Simulation summary

Formula  Symmetry  System  Theory  Remark  Result
rhombohedral N2NbZr  #166  -  optB86b-vdW  -  D(E) averaged from about 0.4 eV below to about 0.4 eV above EF 0.398 states/eV per atom
orthorhombic ordered Ta0.2Nb0.8N  #38  -  PBEsol  -  D(E) averaged from about 0.2 eV below to about 0.2 eV above EF 0.110 states/eV per atom
trigonal CuFe5Se6  #164  -  PBEsol  -  D(E) averaged from about 0.4 eV below to about 0.4 eV above EF 0.956 states/eV per atom; spin polarization around the Fermi energy -17.14 %; largest on-site spin moment 2.097 μB
cubic InSi  #225  -  r2SCAN  doubtful: it includes the strain energy of another functional's geometry  E_form 0.44 eV per atom
orthorhombic O6PbRu2Sr  #38  -  MACE-MPA-0 (machine-learned potential)  without LO-TO splitting  highest Γ-point phonon frequency 511 cm^-1
PbSiP2  P3m1  -1.5% biaxial strain in the (0001) plane  PBE+D3(BJ)  -  D(E) averaged from about 0.2 eV below to about 0.2 eV above EF 0.097 states/eV per atom; strain energy 4.964 meV atom⁻¹; half-trace of the in-plane stress tensor (compression negative) -2.029 GPa
orthorhombic SiO2 (silicon(IV) oxide)  #33  +1.5% shear strain between [100] and [010]  PBE  doubtful  harmonic mean of the directional hole effective masses 2.342 m_e
calcite-type gallium orthoborate  #167  -  PET-OMat-S (machine-learned potential)  -  elastic tensor component C44 66.69 GPa; Voigt-Reuss-Hill Poisson ratio ν_VRH 0.270; longitudinal acoustic velocity (polycrystalline average) 7.997 km s⁻¹; speed of sound (shear waves, polycrystal) 4.489 km s⁻¹; θD^el 716.9 K
tetragonal ordered CaZr0.5Ti0.5O3  #123  -  rigid-ion Morse (force field)  -  Voigt–Reuss–Hill shear modulus 98.00 GPa; polycrystalline Young's modulus (Hill) 248.9 GPa; elastic tensor component C11 311.7 GPa; elastic tensor component C12 140.0 GPa; elastic tensor component C13 87.24 GPa; elastic tensor component C33 368.8 GPa
CoPd  R-3m  -1% uniaxial strain along [0001]  PBEsol  -  volume per atom 12.7 Å³/atom
monoclinic TiW3  #12  -1% uniaxial strain along [010]  r2SCAN  -  unit cell dimension a 9.566 Å; b-axis lattice constant 4.424 Å; lattice parameter c 6.365 Å; crystal density 15.68 g/cm3; ⟨dNN⟩ 2.712 Å; minimum first-shell distance around W 2.705 Å
tetragonal GdNaO2  #141  -  MACE-MPA-0 (machine-learned potential)  without LO-TO splitting  highest Γ-point phonon frequency 390 cm^-1
cubic SrHF (strontium hydride fluoride)  #216  -  PET-OMAD-S+D3(BJ) (machine-learned potential)  -  volume per atom 15.5 Å³/atom
LaAgO2  P63/mmc  at 20 GPa  GW (G₀W₀@PBE)  -  calculated minimum direct band gap 4.252 eV
HfPtSi4  Amm2  at 4 GPa  PW91  -  D(E) averaged from about 0.2 eV below to about 0.2 eV above EF 0.461 states/eV per atom
CoRu  P4/mmm  -  PET-OMat-S (machine-learned potential)  -  volume per atom 12.2 Å³/atom